First-principles data

DFT (r2SCAN) run on trigonal ordered Li6Mg0.25Zn1.75P(20-21) surface (P3m1) (remark: perhaps lowered by a distortion) finished: surface energy = 0.64 J/m²
DFT (r2SCAN) run on tetragonal trititanium aluminide(001) surface (I4/mmm) finished: surface energy = 1.90 J/m²
DFT (r2SCAN) run on triclinic CoNi7Si8(1-11) surface (P-1), ISPIN = 1 finished: surface energy = 1.91 J/m²
r²SCAN+rVV10 run on CsCuSc2Se4 (Cmcm), (010) surface finished: surface energy = 0.57 J/m²
DFT (r2SCAN) run on cubic Fe3Co8Si5(110) surface (Pm-3m) finished: surface energy = 2.08 J/m²
DFT (r2SCAN) run on monoclinic ordered NaBa1.5Ca2.5B3N6(010) surface (P2/m) (remark: may be polar) finished: surface energy = 1.22 J/m²
DFT (r2SCAN) run on triclinic BePdCl6(110) surface (P1) finished: surface energy = 0.05 J/m²
DFT (r2SCAN) run on rhombohedral K12BiNb3O16(13-41) surface (R3m) finished: surface energy = 0.43 J/m²
DFT (r2SCAN) run on monoclinic Ag5MgBeAl5Te12(001) surface (C2) finished: surface energy = 0.31 J/m²
r²SCAN+rVV10 run on tetragonal Rb2ZnSiO4(112) surface (I-4) finished: surface energy = 0.83 J/m²
DFT (r2SCAN) run on tetragonal HfCoAuZn(101) surface (I-4m2) finished: surface energy = 2.03 J/m²
DFT (r2SCAN) run on monoclinic Ti2Ta2O9(010) surface (C2/c) finished: surface energy = 1.06 J/m²
r²SCAN+rVV10 run on CuNi2Te2 (Pmm2), (001) surface, no spin finished: surface energy = 0.52 J/m²
DFT (r2SCAN) run on tetragonal LaAuAl3(100) surface (I4mm) finished: surface energy = 1.31 J/m²
r²SCAN+rVV10 run on monoclinic CdS2(001) surface (P2_1/c) finished: surface energy = 0.57 J/m²
DFT (r2SCAN) run on monoclinic HgAl2SiO6(010) surface (C2) (remark: may be polar) finished: surface energy = 1.07 J/m²
DFT (r2SCAN) run on rhombohedral CoNiSi2(10-14) surface (R3), ISPIN = 1 finished: surface energy = 1.53 J/m²
DFT (r2SCAN) run on orthorhombic ordered Ba0.5Sr0.5Ge0.5Si1.5(001) surface (Pnma) finished: surface energy = 0.50 J/m²
DFT (r2SCAN) run on orthorhombic Rb3CuSi4(120) surface (Pmmn) (remark: may be polar) finished: surface energy = 0.34 J/m²
DFT (r2SCAN) run on TiBeSi (P63/mmc), (10-12) surface finished: surface energy = 1.97 J/m²
DFT (r2SCAN) run on orthorhombic BiMg2VO6(110) surface (Cmcm) finished: surface energy = 0.92 J/m²
DFT (r2SCAN) run on tetragonal TiTaMo4(001) surface (P4/mmm) finished: surface energy = 2.86 J/m²
DFT (r2SCAN) run on tetragonal Hf3Ge(121) surface (P4_2/n) finished: surface energy = 2.11 J/m²
r²SCAN+rVV10 run on tetragonal RaTiO3(210) surface (P4mm) finished: surface energy = 0.94 J/m²